Computed values

HSE run on Al3Ga2InAs6 [P3m1, #156] finished: average electron effective mass = 0.17 m_e
HSE run on Zn5Ag [I4/mcm, #140] finished: average DOS within approximately ±0.4 eV of the Fermi level = 0.243 states/eV per atom
HISS run on C10H6Ga2F4N4 [C2/m, #12], +3% uniaxial strain along [001] (remark: doubtful) finished: average electron effective mass = 3.31 m_e
vdW-DF2 run on Sn3ZrS7Te [P3m1, #156], +0.8% uniaxial strain along [1-100] finished: computed bandgap = 0.00 eV
PBEsol+DMFT run on Au2Rh7 [P-31m, #162] finished: largest paramagnetic-state d-shell local moment at long times = 0.257 Bohr magnetons, largest instantaneous d-shell magnetic moment = 1.316 Bohr magnetons, quasiparticle mass renormalization = 1.263
GGA-PBEsol run on CoMoTaTi [F-43m, #216] finished: minimum optical phonon frequency ω_min at the Γ point (imaginary modes negative) = 183.0 cm-1
HSE run on NiRu5W2 [Amm2, #38], -2% biaxial strain in the (001) plane finished: computed bandgap = 0.00 eV
GLLB-SC run on ZnBa3As2O [P4/mmm, #123], at 1 GPa finished: orientationally averaged effective hole mass (harmonic average) = 0.367 m_e
MS2 run on CoAl [R-3m] finished: average DOS within approximately ±0.2 eV of the Fermi level = 0.598 states/eV per atom, Fermi-surface average of vF = 4.152 10⁵ m/s, spin polarization around the Fermi energy = -40.23 %, maximum local spin moment = 1.279 Bohr magnetons
r²SCAN run on MgTiP2O8 [C2/m] (remark: doubtful) finished: orientationally averaged effective hole mass (harmonic average) = 2.440 m_e
HSE06+D3(BJ) run on Pb4H6Cl10Si4 [P-1, #2], -3.6% uniaxial strain along [100] finished: average electron effective mass = 0.95 m_e
r²SCAN run on CdMgRb2F6 [Fm-3m, #225], -1% biaxial strain in the (001) plane finished: strain energy = 1.814 meV/atom, mean biaxial stress (tension positive) = -1.585 GPa
r²SCAN run on TaCd2N3 [C2/m, #12] (remark: doubtful) finished: average electron effective mass = 0.84 m_e
rMS-RPBEl run on In2Hf2C [R-3m, #166] finished: computed bandgap = 0.00 eV
AM05 run on BaHfN2O8 [P-3m1] (remark: doubtful) finished: orientationally averaged effective hole mass (harmonic average) = 2.301 m_e
r²SCAN run on HgLi2Br4 [Aem2, #39] finished: V/N = 29.3 Å³/atom
r²SCAN run on Mn2CuSe4 [C2/m, #12] finished: average Mn-site bond length (6 nearest neighbors) = 2.568 angstrom
DFT-LDA run on Ni2VGe [I4/mmm, #139] finished: computed bandgap = 0.00 eV
DFT-LDA run on NbSn2Se3S3 [R3] finished: average DOS within approximately ±0.2 eV of the Fermi level = 0.238 states/eV per atom
HSE run on CuCo9WTa [R3m, #160] finished: computed bandgap = 0.00 eV
PET-OMat-S (machine-learned potential) run on TiTa4Fe5 [P4/mmm], +2.4% biaxial strain in the (001) plane, other dimensions held finished: strain energy = 21.10 meV/atom, mean biaxial stress (tension positive) = 9.691 GPa
rVV10 run on CCl2Se4 [Pna21] finished: V/N = 25.3 Å³/atom
TASK run on SrSbAsO6 [P-31c, #163] (remark: doubtful) finished: orientationally averaged effective hole mass (harmonic average) = 4.945 m_e
r²SCAN run on Ag4Y3LaO4 [I4mm, #107], +1% biaxial strain in the (100) plane finished: V/N = 19.4 Å³/atom